Y4Sc3 [I4/mmm] / PET-OMat-S (machine-learned potential) / volume 29 Å³ per atom
In4BAs4Sb [R3m] / PET-MAD-S 1.6 (machine-learned potential) / volume 27 Å³ per atom
Sc2C2N4O [C2/c] / r²SCAN / volume 10 Å³ per atom
Sc2Au4Cd3 [P-3m1] / HSEsol / volume 19 Å³ per atom
Ca2Ag2PbSn3 [Cm], at 0.5 GPa / PBEsol / volume 25 Å³ per atom
HfNbF6 [P4/mmm], P4/mmm-ordered, unlike-pair fraction 67% / OFR2 / volume 17 Å³ per atom
ordered SnS0.75Te0.25 [Amm2], +0.8% biaxial strain parallel to (100) / r²SCAN / volume 28 Å³ per atom
MgCdHg2Se4 [Fmm2] / MACE-MPA-0 (machine-learned potential) / volume 30 Å³ per atom
Cd4SSeTe2 [Cmmm] / vdW-DF-cx / volume 25 Å³ per atom
Ag2TiS3 [Cmc21] / PBEsol / volume 21 Å³ per atom
V2Co3Pt [C2] / SOGGA11 / volume 13 Å³ per atom
Sc4SbTe4 [C2/m], [001] axis strained uniaxially by -2% / PBEsol / volume 26 Å³ per atom